First-principles data

[B3LYP-D4/C-PCM with no outer waters] aqueous-phase [InCl₃(OH)(H₂O)₂]−, distorted octahedral structure, 2S + 1 = 1: length of the shortest In–Cl bond = 2.489 Å, In–Cl bond length (max) = 2.509 Å, In–O(hydroxide) bond distance = 2.098 Å, shortest In–O(water) distance = 2.400 Å, longest In–O(H2O) bond = 2.420 Å
[RPBE] C (Fd-3m), in shear on (110) along [001], other stresses relaxed: true shear stress at a shear strain of 1.4% = 7.63 GPa, true shear stress at a shear strain of 3.5% = 19.0 GPa, true shear stress at a shear strain of 7% = 37.4 GPa, true shear stress at a shear strain of 10.5% = 54.7 GPa, true shear stress at a shear strain of 14% = 69.8 GPa, true shear stress at a shear strain of 17.5% = 80.6 GPa
[rev-vdW-DF2] Ru_4/1T-PtSe₂ (monolayer), unreacted adsorbed state (remark: the same calculation in r2SCAN+rVV10 missed its lab check; rests on an intact structure that is metastable against reacting with the surface): energy of the heaped or upright form less the flat-lying form = -0.65 eV
[transition-state theory on optB88-vdW//r2SCAN+rVV10] OH-terminated amorphous HfO₂ (6.7 OH nm⁻²), methoxo(methyl)bis(methylcyclopentadienyl)hafnium adsorbed on a full inhibitor layer of butanethiol (bound by BuSH + OH* → C4H9S* + H2O; 3.3 per nm²), less one molecule per cell,, 1.19 nm² of surface per supercell (remark: not checked against measurements; one patch of a glass that a learned potential made; with estimated vibrations): Arrhenius parameter Ea of molecular desorption at 250 °C = 1.09 eV, base-10 logarithm of the rate constant for desorption of the intact molecule in s⁻¹ at 150 °C = 5.8, base-10 logarithm of the rate constant for desorption of the intact molecule in s⁻¹ at 250 °C = 8.3, base-10 logarithm of the rate constant for desorption of the intact molecule in s⁻¹ at 350 °C = 9.9
[r²SCAN] amorphous InGaZnO4 (cooled at 3 K/ps), Ga atom (bonded to 4 O; 2.80 Å from the defect) at interstitial H (charge -1; as H on metal; nearest metals Zn at 1.6 Å, Zn at 1.8 Å, Ga at 2.8 Å, Ga at 3.0 Å and In at 3.1 Å) (remark: such values missed their lab check; a learned potential made the glass; usually not the lowest form at this charge): ⁷¹Ga C_Q = 26.9 MHz, EFG asymmetry parameter η = 0.73
[r2SCAN+rVV10] bare W(110), C atom (bonded to H, 2 C and Ru, and to W of the surface) of intact adsorbed RuCp2, coverage 0.88 per nm² (remark: partly dissociated, with a bond stretched by over 18%): C-H bond distance = 1.14 Å, minimum C–C bond length = 1.44 Å, largest bonded C–C distance = 1.52 Å, C-Ru bond distance = 2.35 Å, C–W(surf) bond length = 2.26 Å, Δz above the uppermost heavy atom of the adsorbate-free surface = 2.3 Å
[rev-vdW-DF2] reaction 3/2 Mo3Si(s) + MoF6(g) → 11/2 Mo(s) + 3/2 SiF4(g) (remark: this method missed its lab check, putting depositions too far uphill): electronic energy of reaction = -4.13 eV, reaction free energy at 200 °C with each gas at 1 bar = -4.45 eV, reaction free energy at 300 °C with each gas at 1 bar = -4.52 eV, reaction free energy at 400 °C with each gas at 1 bar = -4.59 eV
[ωB97M-V/C-PCM//B3LYP-D4] aqueous W-O scission with F⁻ as the etching species (WO₂(OH)-OWO₂OH cluster for WO₃), 3 additional explicit water molecules, 1 M etchant, pathway in which the metal first binds the incoming group (remark: this method missed its lab check; includes the metal's uptake of water; the metal may hold too few waters; forms with a further bridge, which can be much lower, were left out): ΔG of the product complex vs. separated reactants (25 °C) = -67.8 kJ/mol
[PBEsol + Kubo-Greenwood] Ru (P63/mmc), randomly placed Al atoms on Ru sites, 6.2 per 100 lattice sites, atoms at rest, averaged over directions (remark: not checked against measurements): ρ_res = 43.0 μΩ cm, ratio of residual resistivity ρ0 to defect content = 6.9 μΩ cm per % of sites
[ωB97M-V//r2SCAN+rVV10] SiH₂ on clean Si(100)-p(2×2) with buckled dimers, associative (non-dissociative) adsorption at 0.85 nm⁻² (remark: the same calculation in r2SCAN+rVV10 missed its lab check): Ead (negative values indicate attraction to the surface) = -3.37 eV
[r²SCAN] amorphous phase of In-Ga-Zn-O with 1:3:2 cation stoichiometry, Ga atom (bonded to 5 O; 3.92 Å from the defect) at an O vacancy holding two H (charge 0; as two H on metals; the missing O was bonded to 2 Ga and 1 Zn; nearest metals Ga at 1.9 Å, Ga at 2.0 Å, Zn at 2.2 Å, Ga at 3.1 Å and Ga at 3.2 Å) (remark: not checked against measurements; a learned potential made the glass; with the core hole its sign may differ): Ga 1s binding energy shift without final-state effects, relative to the Ga average in the defect-free film = -0.31 eV, initial-state Ga 1s core-level binding energy shift relative to the same atom in the defect-free structure = -0.12 eV
[optB88-vdW//rev-vdW-DF2] the reaction SiCl2I* → SiClI* + Cl* on Si-terminated TiSi(210) (axes b < c < a) (remark: not checked against measurements): reaction energy with each species adsorbed separately = -0.18 eV
[LDA + Kubo-Greenwood on PBEsol geometries] orthorhombic Ru₂Si (#62), anti-site disordering, degree of long-range order η = 0.74, 1 for perfect order, 0 for a random alloy, no lattice vibrations, isotropic average (remark: not checked against measurements): ρ_res = 173 μΩ cm
[r2SCAN-D4//ωB97X-D3(BJ)] ion-pair production in the gas phase (e + Sc(SH)₃ → Sc(SH)₂⁺ + SH⁻ + e) (remark: not checked against measurements): thermochemical threshold at 0 K = 8.33 eV
[r²SCAN] gallium(III) phosphide, As_Ga center, charge 0, atom: P with 3 Ga at 2.36 Å and 1 As at 2.47 Å, 2.5 Å from the defect: ground-state partial charge on phosphorus from Bader analysis = -0.69 e, change in P Bader charge relative to the perfect crystal = 0.11 e
[CCSD(T)//ωB97X-D3(BJ)] gas-phase dissociative electron attachment e⁻ + Te(NMe2)(OH) → Te(NMe2) + OH⁻ (remark: not checked against measurements): thermochemical threshold at 0 K = 1.02 eV